Computed values

We ran PBEsol on a random distribution of V on the Ru sublattice of Ru (space group No. 194) (12.0 per 100 lattice sites) and found that its typical distance from V to the nearest V is 2.72 Å, its typical distance from V to the nearest Ru is 2.57 Å and its typical distance from Ru to the nearest Ru is 2.61 Å.